Calculations on MoGeSi in I4mm with DFT-LDA yield a density of states within about 0.2 eV of the Fermi level of 0.131 states/eV per atom, a Drude plasma energy (mean over directions) of 2.331 eV, a Drude plasma energy (in the basal plane) of 2.162 eV, a Drude plasma energy (along c) of 2.635 eV, a resistivity times mean free path, ρλ (mean over directions) of 52.23 10⁻¹⁶ Ω m² and a resistivity times mean free path, ρλ (in the basal plane) of 59.43 10⁻¹⁶ Ω m².